First-principles data

crystal & symmetry & method & maximum on-site magnetic moment [Bohr magnetons] & magnetisation μ$_{0M}$ [T] & modulus of the electron spin polarization P(E$_{F}$) [%] \\
\hline
Ce$_{2}$Mn$_{2}$Cu$_{6}$Zn$_{9}$ & R$\bar{3}$m & DFT-PBE & 3.09 & 0.00 & 0.0 \\